First-principles data

cyclo-CCH2CH(O)CHCHCH adsorbed on Mo(110) was studied in rev-vdW-DF2, where its closest O(ads)–Mo(surf) contact equals 2.15 angstrom, its closest C(ads)–Mo(surf) contact equals 2.16 angstrom, its d(O–C) in the adsorbate equals 1.49 angstrom and its largest C-C bond length inside the adsorbate equals 1.54 angstrom.
BuOH adsorbed on bare β-Mo2N(001) (undissociated, 0.69 molecules/nm²) was studied in vdW-DF2 (remark: the surface is metastable, as it has a lower form), where its shortest bond length between an O atom of the adsorbate and an Mo atom of the surface equals 2.34 angstrom.
Within rev-vdW-DF2, CH3OH on Si-terminated Mo5Si3(110) is found to have a closest O(ads)–Mo(surf) contact of 2.37 angstrom, a d(C–H) in the adsorbate of 1.10 angstrom, a d(C–O) in the adsorbate of 1.47 angstrom and a d(O–H) in the adsorbate of 0.98 angstrom.